Calculations on the etch step (*O)3SiCl + HCl(g) + H2O(g) → (*O)2SiCl2 + *OH + H2O(g) (HCl breaking the Si-O back bond, with H2O as the proton's relay) on amorphous SiO2 with a surface OH concentration of 4.1 × 10¹⁴ cm⁻² (Si site, reactant r(Si-O) = 1.60, 1.62, 1.64 Å and r(Si-Cl) = 2.04 Å, rupture of the 1.64 Å bond, A_cell = 1.45 nm²) with RPBE//r²SCAN+rVV10 (remark: not checked against measurements; one patch of a glass that a learned potential made; one site of one small amorphous model; the reference surface relaxed to a lower form; the surface is metastable, as it has a lower form) yield a co-adsorption energy of both molecules before reaction (negative if bound) of -0.28 eV, a reaction energy (from the separated reactants to the separated products) of -0.85 eV, a reaction energy (from the separated reactants to the separated products, at the best site found) of -0.96 eV, a reaction energy (from the separated reactants to the adsorbed products, before desorption) of -1.17 eV and a desorption energy of the gaseous product of 0.32 eV.